Simulation summary

According to mBEEF, a palladium-on-silicon substitution (9-fold site) in pentatantalum trisilicide (Ta5Si3) (space group #69) (1 in 12) has an electronic density of states near the Fermi level (within about 0.4 eV) of 0.320 states/eV per atom. According to r²SCAN, a neutral Hf-on-Ti antisite (site 2 of 3) in Hf2Ti3VN6 (space group Pm) (24-atom cell) (remark: doubtful) has an electronic density of states near the Fermi level (within about 0.4 eV) of 0.368 states/eV per atom, a total spin moment per cell of 4.309 Bohr magnetons and a maximum local spin moment of 1.850 Bohr magnetons. According to r²SCAN, Zr substituting for Ti in Ti3Ir2Sn3 (space group P-62m) (1 in 9) has an electronic density of states near the Fermi level (within about 0.4 eV) of 0.676 states/eV per atom. According to r2SCAN+SOC, a neutral N vacancy (site 1 of 6) in Hf3Zr4CN6 (space group P1) (28-atom cell) has an electronic density of states near the Fermi level (within about 0.4 eV) of 0.304 states/eV per atom. According to BEEF-vdW, Cs1 Se8 Ti5 (space group #12) has an electronic density of states near the Fermi level (within about 0.4 eV) of 0.733 states/eV per atom. According to vdW-DF2, As1 Fe1 Mn1 (space group #216) (remark: doubtful) has an electronic density of states near the Fermi level (within about 0.4 eV) of 0.784 states/eV per atom, a spin polarization ratio near the Fermi energy of 86.66 % and a maximum local spin moment of 2.652 Bohr magnetons. In experiments on As1 Fe1 Mn1 (Cu2Sb type, P4/nmm), the ordered moment is 3.6 μB (for Mn, M(II) site, mainly Mn). At the vdW-DF-cx level, a ruthenium-on-cobalt substitution (next to 1 Cu, 1 In and 6 Sb) in Co2 Cu2 In3 Sb3 (space group #156) (1 in 6) shows an electronic density of states near the Fermi level (within about 0.4 eV) of 0.488 states/eV per atom. At the optB88-vdW level, neutral interstitial carbon in Al1 Ru6 Ti5 (space group #71) (24-atom cell) shows an electronic density of states near the Fermi level (within about 0.4 eV) of 0.392 states/eV per atom.